Compound	Space group	System	Functional	Bulk modulus [GPa]
Mg₃Co₅Ni₄B₆	P2	-	r²SCAN	202
Y₂CoAlO₆	P2₁/c	-	GGA-PBE	192
NaAlTiO₄	P2₁/m	spin-unpolarized	r²SCAN	96
SrEuSi₄	I-4m2	-	r²SCAN	62
YBi₂O₄Cl	P4/mmm	-	r2SCAN+rVV10	83
Os₄RhIr₄	I4/mmm	-	GGA-PBE	354
TmAu₄	I4/m	-	GGA-PBE	120
Y₃CoNi₂Ga₃	P-62m	spin-unpolarized	r²SCAN	103